harmonic transition-state theory on RPBE//rev-vdW-DF2 predicts that bond scission in adsorbed SiIN(CH₃)₂ yielding SiN(CH₃)₂* + I* on the Si/Ti-terminated (131) plane of the C54 polymorph of TiSi₂ (Miller indices for a < b < c) (remark: the barrier may be far too high, as the path may not begin at the reactant's lowest pose; the path may not begin at the reactant's pose; the saddle is mainly another motion than the bond's breaking) has a 300 °C reverse rate constant per site at unit coverages, log10(k/s⁻¹) of -2.8.

r²SCAN gives a freestanding 2.99 nm (100) film of Al (Fm3̄m) (thickness 15 ML, temperature 300 K, current direction [001]) (remark: not checked against measurements) a width-normalised ballistic conductance for a chemical potential shift of -0.2 eV of 51.0 G₀/nm, a width-normalised ballistic conductance for a chemical potential shift of -0.1 eV of 51.0 G₀/nm, a width-normalised ballistic conductance for a chemical potential shift of +0.1 eV of 52.0 G₀/nm and a width-normalised ballistic conductance for a chemical potential shift of +0.2 eV of 52.8 G₀/nm.